Calculated properties

When VMo2 (I4/mmm) is calculated with PET-OMat-S (machine-learned potential), the formation energy is -0.12 eV per atom.
We ran DFT (r2SCAN) on ordered Ba0.25Ca0.75PAs (Cm) and found that its formation energy is -0.82 eV per atom.
We ran DFT-PBEsol on ZrTaRu (I4mm) and found that its formation energy is -0.36 eV per atom.
When Ta2VN3 (P-62c) is calculated with PET-OMat-S (machine-learned potential), the formation energy is -1.09 eV per atom.
We ran hybrid DFT (HSE06) on CaCd2La (Fm-3m) (remark: doubtful: it includes the strain energy of another functional's geometry) and found that its formation energy is -0.39 eV per atom.
We ran DFT-PBEsol on ordered Al3Mo0.5W0.5Co2 (I4/mmm) and found that its formation energy is -0.39 eV per atom.
When Cs2CdH4 (I4/mmm) is calculated with OFR2, the formation energy is -0.16 eV per atom.
When SrMgAsI (R-3m) is calculated with r²SCAN+rVV10 (remark: doubtful: it includes the strain energy of another functional's geometry), the formation energy is -1.53 eV per atom.
We ran rev-vdW-DF2 on KRb3Pd2H4 (Amm2) (remark: doubtful: it includes the strain energy of another functional's geometry) and found that its formation energy is -0.25 eV per atom.
We ran r²SCAN+D3(BJ) on RaP2O6 (P-31m) and found that its formation energy is -2.47 eV per atom.
We ran DFT-PBEsol on beta-B2O3 (Cmc21) and found that its formation energy is -2.46 eV per atom. Experiment gives B2O3 (α (hexagonal), P3121) a formation enthalpy of -1272.8 kJ/mol, or -2.6383 eV/atom (single crystal).
When H2Mg2O3 (P-3m1) is calculated with HSE06+D3(BJ), the formation energy is -2.13 eV per atom.
When Fe5Li (P4/mmm) is calculated with DFT-PBEsol (remark: doubtful), the formation energy is 0.18 eV per atom.
We ran DFT (LDA) on LiCaZn4Ga2Al2 (C222) and found that its formation energy is -0.15 eV per atom.
When Ac4Se3SBr4 (I-42m) is calculated with DFT (r2SCAN), the formation energy is -2.45 eV per atom.
We ran SevenNet-l3i5 (machine-learned potential) on Ti2InN (R3m) and found that its formation energy is -1.10 eV per atom.
When ordered InAl0.5Ga0.5Se3 (P1) is calculated with PBEsol+D3(BJ) (remark: doubtful: it includes the strain energy of another functional's geometry), the formation energy is -0.53 eV per atom.
When La2N (P-3m1) is calculated with SevenNet-l3i5 (machine-learned potential) (remark: doubtful: it relaxed to a cell whose proportions differ from the given one's by over 8%), the formation energy is -0.90 eV per atom.
We ran r²SCAN+SOC on Zr8CuRuRh2 (I4/mmm) and found that its formation energy is -0.44 eV per atom.
When PdCu2In (P4/mmm) is calculated with DFT-PBEsol, the formation energy is -0.20 eV per atom.
When V2WRh (P4/mmm) is calculated with BLYP, the formation energy is -0.23 eV per atom.
When V5Mo3 (Cmmm) is calculated with SevenNet-0 (machine-learned potential) (remark: doubtful: it relaxed to a cell whose proportions differ from the given one's by over 8%), the formation energy is -0.07 eV per atom.
We ran hybrid DFT (HSE06) on BaCd3Se4 (P6_3/mmc) and found that its formation energy is -0.97 eV per atom.
When Mo2Ru3Al (Cmmm) is calculated with DFT-PBEsol, the formation energy is -0.14 eV per atom.